Computed values

* polar Dion–Jacobson phase Nb2NdCsO7: r2SCAN per-atom electron population of the occupied Cs(5p) states 5.9, DOS-weighted average of E − E_VBM over occupied Cs 5p states -6.08 eV, per-atom electron population of the occupied Nd(5d) states 1.2, DOS-weighted average of E − E_VBM over occupied Nd 5d states -2.42 eV, per-atom electron population of the occupied Nb(4d) states 2.5, DOS-weighted average of E − E_VBM over occupied Nb 4d states -3.32 eV